Computed values

formula & space group & method & result \\
\hline
rhombohedral BaSc$_{2}$Ta$_{2}$N$_{5}$ & R-3m, No. 166 & r2SCAN+rVV10 & mass density 9.03 g/cm^3; E$_{hull}$ (compound itself excluded from the hull) 180 meV per atom; atomization energy per atom 6.73 eV per atom; electronic density of states at the Fermi level N(E$_{F}$) 0.20 per eV per atom \\
triclinic CdSe$_{3}$I$_{2}$ & P-1, No. 2 & DFT (r2SCAN) & mass density 4.58 g/cm^3; atomization energy per atom 2.17 eV per atom \\
hexagonal Sc$_{3}$Hf$_{2}$Si$_{3}$ & P6$_{3}$/mcm, No. 193 & DFT (r2SCAN) & mass density 6.24 g/cm^3; E$_{hull}$ (compound itself excluded from the hull) 53 meV per atom; atomization energy per atom 5.63 eV per atom; electronic density of states at the Fermi level N(E$_{F}$) 0.77 per eV per atom \\
cubic strontium orthogermanate & Fd-3m, No. 227 & DFT (r2SCAN) & mass density 4.97 g/cm^3; E$_{hull}$ (compound itself excluded from the hull) 262 meV per atom; atomization energy per atom 5.17 eV per atom \\